First-principles data

According to SevenNet-0 (machine-learned potential), Ca₂BiNbO₆ [No. 38] has a lowest ω_opt(Γ) (< 0 if imaginary) of 49.76 1/cm.
According to GGA-PBE, YGaN₂ [No. 156] has an atomic volume of 15.1 Å3/atom.
At the rSCAN level, B2 rhodium aluminide (12 GPa) (remark: without LO-TO splitting) shows a highest Γ-point phonon frequency of 311 1/cm.
At the optB88-vdW level, Cu₂NI [No. 115] shows a calculated energy gap of 0.00 eV.
At the r²SCAN level, ordered Ru₂Si₀.₅Ge₀.₅ [No. 187] shows a net magnetic moment μ of 0.43 μ_B/atom.
At the PET-OMAD-S+D3(BJ) (machine-learned potential) level, CdZnSe2 [R3m] (+2% biaxial strain in the (0001) plane) shows a strain-induced change in total energy of 6.024 meV/atom and a mean biaxial stress (tension positive) of 1.940 GPa.
According to GGA-PBEsol, Mg2Zn2S3Se [P3m1] (+0.8% biaxial strain in the (0001) plane) has a lattice strain perpendicular to the (0001) planes of -0.636 %.
According to GGA-PBEsol, ordered Mg₀.₂Cd₀.₈O [No. 186] (applied [112̄0]–[0001] shear of +3.6%) has a mean NN distance of 2.123 angstrom, a distance from oxygen to the closest atom in its first coordination shell of 1.957 angstrom and a maximum first-shell bond length around oxygen of 2.207 angstrom.
At the GGA-PBEsol level, ScAlN2 [R-3m] (remark: without LO-TO splitting) shows a highest Γ-point phonon frequency of 680 1/cm.
At the PBE0 level, cubic strontium fluoride [No. 225] (-1.5% (001) biaxial strain) shows a calculated lowest direct bandgap of 9.966 eV.
According to GGA-PBE, Y₅Co₄Si₆ [No. 71] has an atomic volume of 17.6 Å3/atom.
At the optB88-vdW level, iron(II) sulfide (FeS) [No. 129] (remark: not the ground state; doubtful: it relaxed to a cell whose proportions differ from the given one's by over 8%) shows a net magnetic moment μ of 0.71 μ_B/atom.
At the PET-MAD-S 1.6 (machine-learned potential) level, Ga₃NPAs [No. 8] shows a formation energy from the elements of -0.37 eV atom⁻¹.
At the PET-MAD-S 1.6 (machine-learned potential) level, La₂AuGe₃Si₃ [No. 38] shows an atomic volume of 21.8 Å3/atom.
At the r2SCAN+SOC level, zinc germanium nitride (ZnGeN₂) [No. 156] shows a calculated energy gap of 0.00 eV. In experiments on ZnGeN2 (orthorhombic, Pna21), the band gap is 3.3 eV.
At the GGA-PBE level, Ni₆Si₂Ge [No. 174] (15 GPa) shows a density of electronic states g(E) within roughly 0.2 eV on either side of the Fermi level of 0.353 states/eV per atom.